DFT results

Formula & Space group & System & Method & Remark & Result \\
\hline
orthorhombic barium zinc sulfide BaZnS2 & Pnma & - & G0W0 with spin-orbit coupling & - & calculated band gap 3.43 eV \\
Fe2VSi & Fm-3m & (211) surface & r2SCAN & - & work function 4.12 eV \\
tetragonal CuAl2(101)/6H SiC(10-10) contact & - & - & r2SCAN+rVV10 with HSE06 band edges & this method failed a lab check: a barrier's change between two metals on one substrate & electron barrier 1.63 eV; hole barrier 1.29 eV \\
tetragonal manganese nickel antimonide MnNi12Sb3 & P4/mmm & - & PBEsol & the magnetic order is undecided & largest atomic moment 3.19 μB; magnetisation 0.00 T; size of the spin polarisation at Fermi level 0.00 %; lead of parallel spins over the best other order -1 meV per magnetic atom \\
Pm-3m TiRu(111) on Fm-3m CoSi2(111) & - & - & r2SCAN+rVV10 & - & work of separation 4.21 J/m²; shortest distance across 2.20 Å; contact potential -0.989 eV \\
tetragonal BaSrTi2O6(100) [perovskite (110)]/mullite-type Bi2Al4O9(010) & - & - & r2SCAN+rVV10 & - & shortest distance across 2.30 Å \\
film of Rh3Pd on SiO2 & - & - & r2SCAN & a learned potential made the glass & effective work function 4.60 eV; work function of the parted electrode 4.74 eV; unrelaxed work of separation 0.480 J/m² \\
Cu(001) on YVO4(100) (zircon structure) & - & - & r2SCAN+rVV10 with HSE06 band edges & - & electron barrier 0.336 eV \\
WSi2N4/PtSe2 van der Waals heterostructure & - & - & HSE06 with r2SCAN's spin-orbit shift & - & calculated lower sheet's gap 1.74 eV; calculated upper sheet's gap 2.73 eV \\
orthorhombic ZnGeN2 & Pna21 & - & r2SCAN+rVV10 & - & bulk modulus 190 GPa \\
orthorhombic OsP2(010)/tetragonal SnO2(100) heterostructure & - & - & r2SCAN+rVV10 with HSE06 band edges & - & valence offset (film less substrate) 2.07 eV; conduction offset (film less substrate) 0.590 eV \\
tetragonal V3B2(100)/tetragonal NdOBr(001) contact & - & - & r2SCAN+rVV10 with HSE06 band edges & this method failed a lab check: a barrier's change between two metals on one substrate; 4f levels left out & electron barrier 1.06 eV; hole barrier 4.44 eV \\